First-principles data

r2SCAN meta-GGA gives AgO<sub>6</sub>Pt<sub>2</sub> [P-31m, trigonal] a volume per atom of 11.8 Å3/atom.